Simulation summary

crystal  symmetry  case  functional  remark  result
NaCrTiS4  Cm  -  TPSSh  -  theoretical band gap 0.97 eV
Mn4Zn3GaSi4  Amm2  in the unit cell of Mn4Zn3GaGe4  DFT-PBEsol  -  lowest optical phonon at the zone centre (negative if imaginary) 100.1 cm⁻¹
Ba2Ag5BiSe3S3  Cm  -  DFT-PBEsol  -  longitudinal speed of sound in a polycrystal 3.488 km/s; transverse speed of sound in a polycrystal 1.716 km/s; elastic Debye temperature 199.6 K
In4GeS3  I4/mmm  +1% axial strain in the [100] direction  DFT-r2SCAN  without LO-TO splitting  highest zone-center phonon frequency 214 cm⁻¹
VMnAl2  F-43m  -1% axial strain in the [110] direction  optB86b-vdW  -  volume 12.7 Å³ per atom
CsRbSr2As2  P4mm  -  PET-MAD-S 1.6 (machine-learned potential)  -  elastic constant C44 1.59 GPa; Poisson's ratio (Hill average) 0.355; longitudinal speed of sound in a polycrystal 2.693 km/s; transverse speed of sound in a polycrystal 1.278 km/s; elastic Debye temperature 124.7 K
MgCdSn2P2As2  P1  +1.5% axial strain in the [100] direction  DFT-PBEsol  -  theoretical smallest direct gap 0.391 eV
barium nickelate  P63mc  -  DFT-r2SCAN  doubtful  formation energy -1.96 eV per atom
NbIr3Si4  R3  -  DFT-r2SCAN  without LO-TO splitting  highest zone-center phonon frequency 446 cm⁻¹
InAlB2Sb4  Pmm2  -  DFT-r2SCAN  -  density of states within about 0.2 eV of the Fermi level 0.037 states/eV per atom
ScIn4N5  I4/m  -  DFT-r2SCAN  -  formation energy -0.35 eV per atom
yttrium fluorosulfide  Pnma  -2% equibiaxial strain in (001)  DFT-r2SCAN  -  longest distance from S to its first shell of neighbours 3.053 Å; strain normal to the (001) plane 0.836 %